DFT results

When orthorhombic BiSbSe3 (Pnma) is calculated with r2SCAN+rVV10, the absolute value of the nuclear quadrupole coupling constant of antimony is 251 MHz and the highest NQR transition frequency for Sb is 75.2 MHz. When CsLi₂(SH)₃ (No. 11) is calculated with DFT-r2SCAN, the absolute value of the nuclear quadrupole coupling constant of lithium is 0.055 MHz and the highest NQR transition frequency for Li is 0.031 MHz. When Ca₂Co₂B₂P₄O₁₆(OH)₂·4H₂O (No. 2) is calculated with r2SCAN+U, the absolute value of the nuclear quadrupole coupling constant of cobalt is 87.8 MHz, the highest NQR transition frequency for Co is 17.4 MHz, the B-site Vzz is -0.36 ×10²¹ V/m², the boron electric field gradient (EFG) asymmetry parameter is 0.60, the absolute value of the nuclear quadrupole coupling constant of boron is 0.353 MHz and the highest NQR transition frequency for B is 0.187 MHz. When NaTl4In3Br8 (R-3m) is calculated with r2SCAN+rVV10, the absolute value of the nuclear quadrupole coupling constant of indium is 14.1 MHz and the highest NQR transition frequency for In is 2.17 MHz. When CaLaFeO4 (C2221) is calculated with r2SCAN+U, the absolute value of the nuclear quadrupole coupling constant of lanthanum is 92.2 MHz, the highest NQR transition frequency for La is 19.4 MHz, the Fe-site Vzz is 6.62 ×10²¹ V/m² and the iron electric field gradient (EFG) asymmetry parameter is 0.03. We ran r2SCAN+rVV10 on BaEuCu₂Sb₂ (No. 164) and found that its absolute value of the nuclear quadrupole coupling constant of europium is 11.8 MHz, its highest NQR transition frequency for Eu is 3.53 MHz, its Cu-site Vzz is 7.55 ×10²¹ V/m², its copper electric field gradient (EFG) asymmetry parameter is 0.00, its absolute value of the nuclear quadrupole coupling constant of copper is 40.2 MHz and its highest NQR transition frequency for Cu is 20.1 MHz. We ran DFT-r2SCAN on Mg₄NiIn (No. 71) and found that its absolute value of the nuclear quadrupole coupling constant of indium is 77.7 MHz and its highest NQR transition frequency for In is 12.0 MHz. We ran DFT-r2SCAN on Sc₃Mg₂Pd₂ (No. 12) and found that its absolute value of the nuclear quadrupole coupling constant of palladium is 140 MHz and its highest NQR transition frequency for Pd is 38.8 MHz. When SrHgOSe (No. 186) is calculated with DFT-r2SCAN, the absolute value of the nuclear quadrupole coupling constant of oxygen is 6.33 MHz, the highest NQR transition frequency for O is 1.90 MHz, the Se-site Vzz is -5.29 ×10²¹ V/m² and the selenium electric field gradient (EFG) asymmetry parameter is 0.00. We ran DFT-r2SCAN on Ca₂LaNi₆Zn₉ (No. 191) and found that its absolute value of the nuclear quadrupole coupling constant of lanthanum is 10.3 MHz, its highest NQR transition frequency for La is 2.21 MHz, its Ni-site Vzz is 4.58 ×10²¹ V/m², its nickel electric field gradient (EFG) asymmetry parameter is 0.20, its absolute value of the nuclear quadrupole coupling constant of nickel is 18.0 MHz and its highest NQR transition frequency for Ni is 9.03 MHz. We ran r2SCAN+U+rVV10 on MoN₂F₅ (No. 71) and found that its absolute value of the nuclear quadrupole coupling constant of nitrogen is 5.65 MHz and its highest NQR transition frequency for N is 4.26 MHz. We ran r2SCAN+rVV10 on Nb2Br8Cl (P-1) and found that its absolute value of the nuclear quadrupole coupling constant of chlorine is 28.7 MHz and its highest NQR transition frequency for Cl is 15.2 MHz. When Tl₃La₂MnS₆ (No. 12) is calculated with r2SCAN+rVV10, the absolute value of the nuclear quadrupole coupling constant of manganese is 12.3 MHz and the highest NQR transition frequency for Mn is 3.61 MHz. When InAl₂F₉ (No. 150) is calculated with DFT-r2SCAN, the absolute value of the nuclear quadrupole coupling constant of aluminum is 0.178 MHz and the highest NQR transition frequency for Al is 0.053 MHz. When Sc2Mg2Au3 (R-3m) is calculated with DFT-r2SCAN, the absolute value of the nuclear quadrupole coupling constant of magnesium is 4.53 MHz and the highest NQR transition frequency for Mg is 1.36 MHz. We ran DFT-r2SCAN on BaZn6Ga12 (R-3m) and found that its absolute value of the nuclear quadrupole coupling constant of zinc is 7.02 MHz and its highest NQR transition frequency for Zn is 1.90 MHz. When Y5Cu2Bi (I4/mcm) is calculated with DFT-r2SCAN, the absolute value of the nuclear quadrupole coupling constant of bismuth is 96.1 MHz and the highest NQR transition frequency for Bi is 16.0 MHz. We ran DFT-r2SCAN on LiEuGe₂ (No. 62) and found that its absolute value of the nuclear quadrupole coupling constant of europium is 182 MHz and its highest NQR transition frequency for Eu is 49.1 MHz. We ran r2SCAN+rVV10 on ordered Sr₀.₅Ca₀.₅Te (No. 194) and found that its absolute value of the nuclear quadrupole coupling constant of calcium is 0.116 MHz, its highest NQR transition frequency for Ca is 0.025 MHz, its Te-site Vzz is -1.47 ×10²¹ V/m² and its tellurium electric field gradient (EFG) asymmetry parameter is 0.00. When ordered La₃AsTe₁.₅S₀.₅ (No. 12) is calculated with r2SCAN+rVV10, the absolute value of the nuclear quadrupole coupling constant of sulfur is 0.983 MHz and the highest NQR transition frequency for S is 0.495 MHz. When ScNbSb (No. 139) is calculated with DFT-r2SCAN, the absolute value of the nuclear quadrupole coupling constant of niobium is 65.8 MHz, the highest NQR transition frequency for Nb is 10.9 MHz, the Sb-site Vzz is -0.08 ×10²¹ V/m², the antimony electric field gradient (EFG) asymmetry parameter is 0.00, the absolute value of the nuclear quadrupole coupling constant of antimony is 1.05 MHz and the highest NQR transition frequency for Sb is 0.316 MHz. We ran DFT-r2SCAN on CoGaAlS4 (P4122) and found that its absolute value of the nuclear quadrupole coupling constant of gallium is 6.00 MHz, its highest NQR transition frequency for Ga is 3.43 MHz, its Al-site Vzz is -0.166 ×10²¹ V/m², its aluminum electric field gradient (EFG) asymmetry parameter is 0.38, its absolute value of the nuclear quadrupole coupling constant of aluminum is 0.589 MHz and its highest NQR transition frequency for Al is 0.172 MHz. When CsK₂TcBr₈ (No. 10) is calculated with r2SCAN+rVV10, the absolute value of the nuclear quadrupole coupling constant of potassium is 1.94 MHz, the highest NQR transition frequency for K is 0.972 MHz, the Tc-site Vzz is 0.92 ×10²¹ V/m², the technetium electric field gradient (EFG) asymmetry parameter is 0.55, the absolute value of the nuclear quadrupole coupling constant of technetium is 2.86 MHz and the highest NQR transition frequency for Tc is 0.465 MHz. When Sr2Au2In (C2/c) is calculated with DFT-r2SCAN, the absolute value of the nuclear quadrupole coupling constant of indium is 35.9 MHz and the highest NQR transition frequency for In is 5.56 MHz.